| Crystal | Symmetry | Theory | Result |
|---|---|---|---|
| Ga3 Mg5 | Pnma | r2SCAN meta-GGA | E$_f$ -0.11 eV/atom |
| B2 Ba1 Se4 | Cccm | r²SCAN+rVV10 | four-phonon scattering rate of heat-carrying phonons normalized to their total rate at room temperature (Boltzmann equation, r2SCAN functional) 6 %; largest eigenvalue of κ$_{lat}$ (r2SCAN, phonon BTE, T = 300 K) 7.47 W/(m·K) |
| As1 Li1 Sn1 | R3m | r2SCAN meta-GGA | volume 24.4 A^3/atom |
| Cs2PuCl6 | P-3m1 | r²SCAN+rVV10 | calculated smallest valence-to-conduction band separation at the same k-point 1.21 eV |